With DFT (PBEsol), we obtain for In5ScN6 (P31m) (remark: without LO-TO splitting) a highest zone-center phonon frequency of 584 cm-1.

Calculations on a sheet of Ga4SeS3 (+1.6% uniaxial strain in its plane, at right angles to a shortest lattice vector) with DFT-LDA (remark: doubtful) yield a hole mass (harmonic mean over directions) of 3.211 m_e.

Calculations on Hf6NbC4N3 (R3m) with PET-OMAD-S (machine-learned potential) yield a volume of 11.8 Å³/atom.

Calculations on Ti2Si3C5 (R3m) with DFT (PBEsol) yield a mean electron effective mass of 0.70 m_e.

Calculations on In2AuSb3 (P-3m1) with DFT (PBE) yield a density of states within about 0.2 eV of the Fermi level of 0.539 states/eV per atom.

With DFT (r2SCAN), we obtain for AlB3P4 (C2/m) a density of states within about 0.4 eV of the Fermi level of 0.127 states/eV per atom.

With HSEsol, we obtain for a sheet of WMoSe4 a calculated smallest direct gap of 2.128 eV.

Calculations on Hf5TiN6 (P-3m1) with SevenNet-l3i5 (machine-learned potential) yield a volume of 11.4 Å³/atom.

With DFT (PBEsol), we obtain for ThCr2Si2-type BaRh2As2 (I4/mmm) (+1% uniaxial strain along [100]) a density of states within about 0.2 eV of the Fermi level of 0.673 states/eV per atom, an energy relative to the unstrained cell of 0.747 meV/atom and a uniaxial stress, positive in tension of 1.126 GPa.

Calculations on YAgMn3O8 (P3m1) with DFT (r2SCAN) yield a largest spin moment on one atom of 2.920 μB.

Calculations on LuScSi2O7 (C2/c) with hybrid DFT (HSE06) yield a calculated smallest direct gap of 6.507 eV.

With DFT (PBEsol), we obtain for BAlAsSb (Pmm2) a density of 4.723 g/cm³, a mean distance to the nearest neighbour of 2.286 Å, a lattice constant a of 3.781 Å, a lattice constant b of 3.846 Å, a lattice constant c of 5.669 Å and a mean distance from the B site to its 4 nearest neighbours of 2.254 Å.